Calculated properties

* Hf/C co-substituted wurtzite Al0.75Sc0.25N (8.33% of cation sites Hf, 8.33% of anion sites C), relaxed lattice parameters and positions (zero stress), one Al32Sc12Hf4C4N44 SQS, no configurational averaging: LDA (remark: the same calculation in r2SCAN+rVV10 missed its lab check) electromechanical coupling coefficient k_t² 21.6 %
* thermal ALD of Mo3Si on Si-terminated Mo3Si(110) from Mo((CH3)3CN)2(N(CH3)2)2, then Si2H6, doses: 10 Pa for 2 s then 100 Pa for 10 s, with 5 s purges: a mean-field microkinetic model on optB88-vdW//rev-vdW-DF2 (worse than guessing on published processes) (remark: this model missed its lab check; growth from the precursor alone may be false; the model has no sink for the precursor's carbon, so any that stays limits growth; saturation is unsure, as dense layers rebuild the surface; unlimited, CVD-like growth from an endless supply of gas, off the film's composition, with solid Si3N4 favoured; the precursor alone deposits more if its residues can form a compound) net Mo gain per ALD cycle at a substrate temperature of 300 °C 0.72 atoms/nm², net Si gain per ALD cycle at a substrate temperature of 300 °C 1.4 atoms/nm², net Mo gain per ALD cycle at a substrate temperature of 400 °C 23 atoms/nm², net Si gain per ALD cycle at a substrate temperature of 400 °C 46 atoms/nm²
* bare Pt(111), reaction MoO2Cl2 → MoO2Cl* + Cl* at a full inhibitor layer of butanethiol (bound by BuSH → C4H9S* + ½ H2; 5.4 per nm²), 1.67 nm² cell, gas at 10 Pa: transition-state theory on r2SCAN+rVV10 (remark: not checked against measurements; from a constrained structure, not a true saddle; the top may be a constrained point on the way into the layer; with estimated vibrations) log10 of the frequency factor for reaction of the adsorbed molecule in s⁻¹ at 400 °C 13.1, common logarithm of the forward reaction rate coefficient (per second, from the adsorbed state) at 400 °C 1.7
* interstitial ruthenium impurity in amorphous hydrogenated carbon (a-C:H, 36% H), Fermi level at the middle of the band gap: r2SCAN (remark: not checked against measurements; the glass is a bond-switching model) minimum-energy charge state q 0.00 e
* gas-phase reaction ZnCp2 + H2O → ZnCp(OH) + CpH: PBE0-D3(BJ) (remark: not checked against measurements) molar enthalpy of reaction, Δ_rH_m, at 298 K 19.0 kJ/mol, reaction entropy at 298 K and 1 bar 26 J/(mol K)
* silicon, Sn at a substitutional site adjacent to a Si self-interstitial, charge +1, spin 1/2, about Cs symmetry, nucleus: Si with 4 Si at 2.35 to 2.36 Å, 4.5 Å from the atom with the most spin, mean of 2 alike: HSE06 (remark: this charge is never the stable one; the isotropic part lacks core polarization) ²⁹Si a_iso -66.3 MHz, anisotropic ²⁹Si hyperfine constant b (A∥ = a + 2b) -2.44 MHz
* amorphous SiO2 film surface with an areal OH density of 4.1/nm², reaction O-H* + Ru(tmm)(CO)3 → O-Ru(CO)3(tmm·H)* (Ru(tmm)(CO)3 = tricarbonyl(trimethylenemethane)ruthenium) at a full inhibitor layer of CF3COOH (bound by CF3COOH + OH* → C2O2F3* + H2O; 3.4 per nm²), A = 1.45 nm², P = 10 Pa: transition-state theory on optB88-vdW//r2SCAN+rVV10 (remark: not checked against measurements; a higher saddle may lie on the way; from a constrained structure, not a true saddle; one patch of a glass that a learned potential made; the product can fall back, so it assumes a further step that takes 1 s; the slab has a lower form; with estimated vibrations) log₁₀ of the net reaction rate per surface site (s⁻¹) at 150 °C, side reactions ignored -24.1, log₁₀ of the net reaction rate per surface site (s⁻¹) at 250 °C, side reactions ignored -22.2, log₁₀ of the net reaction rate per surface site (s⁻¹) at 350 °C, side reactions ignored -21.0
* 3C-SiC (F-43m), Cu on C's site: G0W0 from r2SCAN + r2SCAN relaxation energies (remark: less sure for a partly filled d or f shell; a lower state may be missing; not converged with the cell's size; not checked against measurements) (2+/+) double donor level above the valence band 1.47 eV
* deprotonation of [Cu(H2O)6]²⁺ in water to give [Cu(OH)(H2O)5]⁺ and H⁺: ωB97M-V/SMD//B3LYP-D4 with no outer waters and a literature proton hydration energy (remark: this method missed its lab check; the method's mean absolute error on like measurements is 4.1 log units) acid dissociation exponent at 25 °C 3.2, Δ_rG⦵(25 °C) 18.1 kJ/mol
* gaseous COS, name: carbonyl sulfide: ωB97M-V without VV10//ωB97X-D3(BJ) molecular dipole moment 0.74 D
* a regular Si-O bond near the interface of SiO2 on Si0.75Ge0.25(001) strained to Si, 0.6 Å into the Si0.75Ge0.25 from interface 1, total charge 0, reaction: Si-O + H2O → Si-OH + H-O: r2SCAN (remark: one path at one site in one model; not checked against measurements) initial-state energy, E_IS, with the lone neutral site and H2O in the gas phase as the energy zero -0.07 eV, energy of the transition state with respect to the neutral site plus free H2O 1.57 eV
* bare monoclinic HfO2(-111), ligand transfer O* + CF4 → O-CF3* + F*, which hands F to a top Hf atom (originally bonded to 6 O), 1.31 nm² cell: RPBE//r2SCAN+rVV10 (remark: not checked against measurements) pre-reaction adsorption energy, negative for a bound state 0.28 eV, energy change from the separated reactants to the product -1.07 eV
* amorphous 2:1:1 indium-gallium-zinc oxide, In atom (with a share of the trapped electrons; neighbours O at 2.11, 2.20, 2.28 and 2.28 Å; nearest metal In at 2.91 Å; 2.24 Å from the defect) at an O vacancy (charge 0; the missing O was bonded to 4 In; nearest metals In at 1.9 Å, In at 2.2 Å, In at 2.6 Å, In at 2.7 Å and Zn at 3.2 Å): r2SCAN ΔSCF (remark: not checked against measurements; a learned potential made the glass) In 3d core-level binding energy shift relative to the In average in the defect-free film -0.60 eV
* gaseous POCl2, name: dichlorooxophosphorus: binary-encounter-Bethe (BEB) theory on Hartree-Fock orbitals with an ωB97M-V threshold (remark: not checked against measurements) total electron-impact ionization cross section at 100 eV 9.34 Å², total electron-impact ionization cross section at 200 eV 7.51 Å², total electron-impact ionization cross section at 500 eV 4.43 Å², total electron-impact ionization cross section at 1000 eV 2.69 Å²
* zinc-blende AlN co-doped with 2.08% Mg on the cation sublattice and 2.08% O on the anion sublattice, relaxed lattice parameters and positions (zero stress), one Al47MgN47O SQS, no configurational averaging: LDA (remark: not checked against measurements) a-axis length 4.347 angstrom
* gas-phase reaction RhHCl2 → RhCl + HCl: ωB97M-V//PBE0-D3(BJ) (remark: not checked against measurements; a ground state's spin is unsure; spin-orbit coupling is treated only roughly) molar enthalpy of reaction, Δ_rH_m, at 298 K 91.3 kJ/mol, Gibbs energy change on reaction at 298 K and 1 bar 55 kJ/mol, Gibbs energy change on reaction at 500 K and 1 bar 29 kJ/mol, Gibbs energy change on reaction at 700 K and 1 bar 3 kJ/mol
* Ru(0001) with a quarter monolayer of atomic oxygen adsorbed at hcp hollows in a (2×2) arrangement, surface Ru atom (bonded to 9 Ru, and to F of the adsorbate; 1.2 Å below the adsorbate-free surface's top heavy atom) beside adsorbed atomic F, areal coverage of 0.99 per square nanometer: r2SCAN ΔSCF on r2SCAN+rVV10 geometries (remark: its lab check passed, but had no case like this) Ru 3d5/2 core-electron binding energy (CEBE) from E_F on a scale anchored to one measured line 280.02 eV, Ru 3d5/2 core-level shift with respect to the substrate line 0.03 eV, ΔBE_initial(Ru 3d5/2) vs. substrate peak 0.12 eV, relaxation contribution to the Ru 3d5/2 chemical shift with respect to the substrate peak -0.09 eV
* vapor-phase elimination of atomic F from ZrF3 to give ZrF2: B2GP-PLYP-D3(BJ)//ωB97X-D3(BJ) (remark: not checked against measurements; a ground state's spin is unsure) BDE at 0 K 6.93 eV
* RhSi (P213), Rh vacancy: RPBE (remark: the same calculation in r2SCAN missed its lab check on diffusion in compounds) effective E_f of the defect in stoichiometric material at 300 °C 1.02 eV
* normal As-As bond close to the interface between Al2O3 and the As-terminated GaAs(001) surface, 1.0 Å into the GaAs from interface 1, the upper As-terminated (001) face of GaAs against Al2O3, total charge 0, reaction: As-As + H2 → As-H + H-As: HISS + transition-state theory with a kT/h prefactor (remark: one path at one site in one model; not checked against measurements) log₁₀ of the forward reaction rate (s⁻¹) including zero-point energy at 125 °C -6.5, log₁₀ of the forward reaction rate (s⁻¹) including zero-point energy at 400 °C 1.7, decadic logarithm of the ZPVE-corrected rate constant of the reverse reaction in s⁻¹ at 125 °C -1.1, decadic logarithm of the ZPVE-corrected rate constant of the reverse reaction in s⁻¹ at 400 °C 4.9
* In-Ga-O in the amorphous phase (In:Ga at. ratio 2:1), O atom (bonded to 4 In; 3.82 Å from the defect) at interstitial H (charge -1; as a hydroxyl; nearest metals In at 2.5 Å, Ga at 2.5 Å, In at 2.6 Å, In at 2.6 Å and In at 2.9 Å): HSE06 on r2SCAN geometries (remark: such values missed their lab check; a learned potential made the glass; it may ionize in a larger cell; metals trap two of the electrons, and in HSE06 such forms are almost never as stable as charge +1; includes a lasting rearrangement of the glass) oxygen-17 quadrupolar coupling C_Q 2.99 MHz
* the gas-phase dissociative electron attachment e⁻ + SiCl3(NH3) → SiCl3⁻ + NH3: PBE0-D3(BJ)//ωB97X-D3(BJ) (remark: not checked against measurements) 0 K thermochemical limit for the reaction -2.44 eV
* gaseous AlMe(hfac), name: (hexafluoroacetylacetonato)(methyl)aluminium: B2GP-PLYP-D3(BJ)//ωB97X-D3(BJ) (remark: not checked against measurements; a ground state's spin is unsure) adiabatic EA 1.48 eV, negative-ion vertical detachment energy 1.95 eV
* InGaZnO4 (amorphous), O atom (bonded to 3 In and 1 Zn; 3.60 Å from the defect) at interstitial H (charge +1; as a hydroxyl; nearest metals Ga at 2.3 Å, Zn at 2.5 Å, Zn at 2.5 Å, In at 2.6 Å and Zn at 2.7 Å): LAK on r2SCAN geometries (remark: such values missed their lab check; a learned potential made the glass) oxygen-17 quadrupolar coupling C_Q 1.87 MHz